Computed values

At the LAK on r2SCAN geometries level, an O atom (neighbours Ga at 1.86 Å (which has 3 O), Ga at 1.88 Å (4 O), In at 2.24 Å (6 O); 3.08 Å from the defect) at an O vacancy (charge +1; the missing O was bonded to 1 Ga and 2 Zn; nearest metals Ga at 1.9 Å, Zn at 2.3 Å, Zn at 2.3 Å, Zn at 3.1 Å and In at 3.7 Å) in low-density amorphous structure of InGaZnO₄ at 5.24 grams per cubic centimetre (remark: not checked against measurements; a learned potential made the glass; this form is never the stable one in HSE06) shows an oxygen-17 isotropic hyperfine coupling (HFC) of -86.0 MHz, an oxygen-17 principal hyperfine parameter A of smallest magnitude of -77.0 MHz, a principal ¹⁷O HFCC (middle in magnitude) of -77.0 MHz and a ¹⁷O hyperfine tensor eigenvalue of greatest magnitude of -103 MHz.